First-principles data

According to r²SCAN, RhNi$_6$Cr$_2$ (space group Fmmm) has an atomic volume of 11 Å³/atom. At the r2SCAN+U level, InFeF$_6$ (space group P-31c) shows an atomic volume of 13 Å³/atom. At the r²SCAN level, SnInLaCa (space group Pmmm) shows an atomic volume of 30 Å³/atom. At the r2SCAN+rVV10 level, Pr3Au3Sb4 (space group I-43d) shows an atomic volume of 26 Å³/atom. At the r²SCAN level, Fe$_2$Er$_2$Si$_2$C (space group C2/m) shows an atomic volume of 15 Å³/atom. At the r2SCAN+U level, CoFr$_2$F$_6$ (space group Fm-3m) shows an atomic volume of 21 Å³/atom. According to r²SCAN, Sc$_5$TlS$_8$ (space group C2/m) has an atomic volume of 23 Å³/atom. At the r²SCAN level, Y2MgSn2 (space group P4/mbm) shows an atomic volume of 26 Å³/atom. At the r²SCAN level, YDy$_3$Li$_4$S$_8$ (space group R-3m) shows an atomic volume of 20 Å³/atom. According to r²SCAN, Cu$_{17}$MgCa (space group R3m) has an atomic volume of 13 Å³/atom. According to r²SCAN, LaPd2Si (space group Cmcm) has an atomic volume of 20 Å³/atom. According to r²SCAN, Ga$_3$Co$_2$Ba (space group Cmcm) has an atomic volume of 18 Å³/atom.